Simulation summary

Within SevenNet-0 (machine-learned potential), triclinic ordered In₂STe₁.₅Se₀.₅ [P1] ((010) plane strained biaxially by +2%) is found to have a lowest optical phonon at the zone centre (negative if imaginary) of 34.50 cm⁻¹.

TaAgCu2 [I4/mmm] (on the lattice of TaRuCu2) was studied in WC, where its theoretical band gap equals 0.00 eV.

Within PBEsol, cubic AgBC₄P₄ [P4̄3m] is found to have a static permittivity of 4.1.

hexagonal TiBC [P6₃/mmc] (at the lattice parameters of ScBC) was studied in r2SCAN (remark: doubtful), where its resistivity from phonons at 300 K (in the basal plane) equals 55.13 μΩ cm, its resistivity from phonons at 300 K (along c) equals 54.15 μΩ cm, its electron-phonon coupling constant λ equals 1.960 and its electrons' mean free path at 300 K equals 1.408 nm.

Within HSE06, monoclinic Sn₅Pb₃Si₂ [Cm] (at the lattice parameters of Sn₅Ge₃Si₂) is found to have a density of states within about 0.2 eV of the Fermi level of 0.021 states/eV per atom.

CdBiP [C2] was studied in PBEsol (remark: without LO-TO splitting), where its top optical phonon equals 408 cm⁻¹.

Within PBEsol, rhombohedral SrMgCu₂ [R3m] (at the lattice parameters of SrMgZn₂) (remark: doubtful) is found to have a Drude plasma energy (along c) of 3.689 eV.

tetragonal SrRuCoAs₂ [I4̄m2] was studied in PBEsol, where its lowest optical phonon at the zone centre (negative if imaginary) equals 106.1 cm⁻¹, its resistivity from phonons at 300 K (in the basal plane) equals 37.14 μΩ cm, its resistivity from phonons at 300 K (along c) equals 50.35 μΩ cm, its electron-phonon coupling constant λ equals 0.370 and its electrons' mean free path at 300 K equals 5.100 nm.